DFT results

[HSE06 at r2SCAN's lattice] wurtzite GaN (space group P63mc), F on N's site next to Mn on Ga's site, charge +1, Cs symmetry: ⟨d(F–Ga)⟩ over 3 Ga neighbors of the defect F = 2.162 Å